Calculated properties

Task: estimate the r²SCAN+rVV10 result for La5NaS8 [I-4].
Answer: shear modulus 37 GPa and Young's modulus 95 GPa

Q: What does r²SCAN give for Sn6Fe5MnTm [Cmm2]?
A: The shear modulus is 63 GPa and the Young's modulus is 156 GPa.

Q: What does r²SCAN give for Al9ScN10 [P3m1]?
A: The shear modulus is 124 GPa and the Young's modulus is 308 GPa.

Q: What does r²SCAN+rVV10 give for ZrY3N4 [Cmmm]?
A: The shear modulus is 146 GPa and the Young's modulus is 352 GPa.

Task: estimate the r²SCAN+U result for CuTaO3 [R-3c].
Answer: shear modulus 86 GPa and Young's modulus 228 GPa

Task: estimate the r²SCAN result for Pt5TiSi [P4/mmm].
Answer: shear modulus 104 GPa and Young's modulus 273 GPa

Q: What does r²SCAN give for β-GaAgO2?
A: The shear modulus is 16 GPa and the Young's modulus is 46 GPa.

Task: estimate the r²SCAN result for RaAcS2 [R-3m].
Answer: shear modulus 31 GPa and Young's modulus 78 GPa

Task: estimate the r²SCAN result for IrReSi2 [P2_1].
Answer: shear modulus 81 GPa and Young's modulus 214 GPa

Q: What does r²SCAN give for Mo12Mg7Rb2O32 [P3m1]?
A: The shear modulus is 62 GPa and the Young's modulus is 161 GPa.

Task: estimate the r²SCAN result for In2Ta3C2 [P-3m1].
Answer: shear modulus 99 GPa and Young's modulus 251 GPa

Q: What does r²SCAN give for Sc2SbS [Pnma]?
A: The shear modulus is 52 GPa and the Young's modulus is 130 GPa.

Task: estimate the PBEsol result for Sn2Hf5B8 [P-6m2].
Answer: shear modulus 146 GPa and Young's modulus 345 GPa

Q: What does r²SCAN give for Ga2NiMg [Cmcm]?
A: The shear modulus is 45 GPa and the Young's modulus is 116 GPa.

Q: What does r²SCAN give for TiAs2O7 [P2_1/c]?
A: The shear modulus is 37 GPa and the Young's modulus is 80 GPa.

Q: What does r²SCAN give for SnCoMn2Ti4 [R-3m]?
A: The shear modulus is 50 GPa and the Young's modulus is 128 GPa.